DFT results

ωB97M-V/C-PCM//B3LYP-D4 run on NH3-assisted hydrolysis of the Si-H bond in Si(GeH3)3-H, a SiGe cluster model, in water, 3 further explicit waters, etchant at 1 mol/L, associative path (remark: this method missed its lab check) finished: Gibbs energy of activation at 25 °C taken as the largest increase from the reactants or any preceding minimum = 108.3 kJ/mol, per-bond log10 TST rate (rate in s⁻¹) for 1 M etchant at T = 25 °C = -6.2
PBE0-D3(BJ)/SMD//B3LYP-D4 run on aqueous-phase scission of the silicon–oxygen bond in Si(OH)2F-OSiH3 (a molecular model for SiO2) by the F⁻ ion, 2 further explicit waters, etchant at 1 mol/L, associative path (remark: this method missed its lab check) finished: Gibbs energy of activation at 25 °C taken as the largest increase from the reactants or any preceding minimum = 48.9 kJ/mol, per-bond log10 TST rate (rate in s⁻¹) for 1 M etchant at T = 25 °C = 4.2
ωB97M-V/SMD//B3LYP-D4 run on aqueous cleavage of the Si-O bond of Si(CH3)(OH)2-OSiH3 (a cluster model of a low-k organosilicate) by water (helped by acetic acid), 3 further explicit waters, etchant at 1 mol/L, associative path (remark: this method missed its lab check) finished: Gibbs energy of activation at 25 °C taken as the largest increase from the reactants or any preceding minimum = 94.6 kJ/mol, per-bond log10 TST rate (rate in s⁻¹) for 1 M etchant at T = 25 °C = -3.8, common logarithm of the per-bond second-order rate constant k_2 in L mol⁻¹ s⁻¹ (Eyring theory, 25 °C, infinite dilution) = -3.8
ωB97M-V/C-PCM//B3LYP-D4 run on the aqueous cleavage of the Si-N bond of Si(NH2)F2-N(SiH3)2 (a cluster model of silicon nitride) by F⁻, 3 further explicit waters, etchant at 1 mol/L, a second alternative to the lowest path found, associative path (remark: this method missed its lab check; ωB97M-V's Si-N barriers are far below those from measured etch rates) finished: Gibbs energy of activation at 25 °C taken as the largest increase from the reactants or any preceding minimum = 74.0 kJ/mol
ωB97M-V/SMD//B3LYP-D4 run on aqueous-phase Si–N bond cleavage by H2O in the silicon nitride model cluster Si(NH2)2(OH)-NHSiH3, 2 further explicit waters, in pure water, associative path (remark: this method missed its lab check; ωB97M-V's Si-N barriers are far below those from measured etch rates) finished: Gibbs energy of activation at 25 °C taken as the largest increase from the reactants or any preceding minimum = 64.6 kJ/mol, decadic logarithm of the Eyring–Polanyi rate per bond in s⁻¹ at 25 °C in neat water = 1.5
ωB97M-V/SMD//B3LYP-D4 run on Si-Si bond cleavage in the anion Si(OH)3-SiH2BH3⁻ by HF2⁻ in aqueous solution (B-doped Si cluster model), 3 further explicit waters, etchant at 1 mol/L, associative path (remark: this method missed its lab check; continuum solvation is poor at so high a charge) finished: Gibbs energy of activation at 25 °C taken as the largest increase from the reactants or any preceding minimum = 124.8 kJ/mol, per-bond log10 TST rate (rate in s⁻¹) for 1 M etchant at T = 25 °C = -9.1, common logarithm of the per-bond second-order rate constant k_2 in L mol⁻¹ s⁻¹ (Eyring theory, 25 °C, infinite dilution) = -9.1
LC-ωPBE-D3(BJ)/SMD//B3LYP-D4 run on the aqueous cleavage of the Si-Ge bond of SiH2-Ge on an edge of a ten-atom cage cut from silicon and capped with H, as on a (100) face, with Si elsewhere (a cluster model of SiGe) by water, 3 further explicit waters, in pure water, direct path with no adduct (remark: this method missed its lab check; ωB97M-V's barriers for Ge and SiGe are far above those from measured etch rates) finished: Gibbs energy of activation at 25 °C taken as the largest increase from the reactants or any preceding minimum = 111.5 kJ/mol, decadic logarithm of the Eyring–Polanyi rate per bond in s⁻¹ at 25 °C in neat water = -6.7
LC-ωPBE-D3(BJ)/SMD//B3LYP-D4 run on aqueous cleavage of the Si-C bond of Si(OH)2F-CH2SiH3 (a cluster model of SiC or SiCO) by water (helped by ethylenediamine), 3 further explicit waters, etchant at 1 mol/L, associative path (remark: this method missed its lab check) finished: Gibbs energy of activation at 25 °C taken as the largest increase from the reactants or any preceding minimum = 125.1 kJ/mol, per-bond log10 TST rate (rate in s⁻¹) for 1 M etchant at T = 25 °C = -9.1